According to r²SCAN+rVV10, Y2SeS2 (No. 71) has a total magnetic moment per atom of 0.00 μ_B/atom. According to a photovoltaic cell's simulation (drift-diffusion, with HSE06's gap and AMSET on r²SCAN's bands), CaGeTe2 (No. 6) has a power conversion efficiency under 638 nm laser illumination of 33.42 %, a fill factor under 638 nm laser illumination of 80 %, a short-circuit current density Jsc normalized to laser irradiance at 638 nm of 514 mA/W and a Voc (638 nm laser) of 0.81 V. According to r2SCAN, Rh3Mg2Si (02-21) (No. 166) has a work function Φ of 4.47 eV. At the r2SCAN level, Mg15Si (10-10) (No. 187) shows an E_surf of 0.67 J/m^2. At the r²SCAN+U level, CrF4 (No. 15) shows a bulk modulus K of 16 GPa. According to DD-r²SCANH with spin-orbit coupling, Ag3AsSe3 (R3c) has a difference between the lowest direct and fundamental band gaps (E_dir − Eg) in DD-r2SCANH of 0.45 eV. Experimentally, AlN (P63mc) has a thermal conductivity of 180 W/(m K) (wurtzite, ceramic). At the r2SCAN level, wurtzite AlN (P63mc) (temperature: 300) shows a lattice thermal conductivity along the c axis at 300 K (BTE, r2SCAN) of 308.54 W/(m·K). At the r2SCAN level, Zr5Te4 (210) (No. 87) shows a work function Φ of 3.51 eV. At the HSE06 level, LiCaBO3 (Pbca) shows a theoretical energy gap of 7.04 eV. At the r²SCAN+rVV10 level, Cs2LiYBr6 (Fm-3m) shows a total magnetic moment per atom of 0.00 μ_B/atom. According to r2SCAN, Ru3CaB2 (No. 191) has a density of 7.66 g/cc, a decomposition energy (negative if stable) of 57 meV per atom, a cohesive energy of 5.84 eV atom⁻¹ and a DOS at the Fermi level of 0.65 per eV per atom. Measurements on NiNaO2 (C2/m) find a density of 4.72 g/cm³ (monoclinic low-temperature form). According to r2SCAN, O'3-NiNaO2 has a density of 4.84 g/cc, a decomposition energy (negative if stable) of -26 meV per atom and a cohesive energy of 4.25 eV atom⁻¹.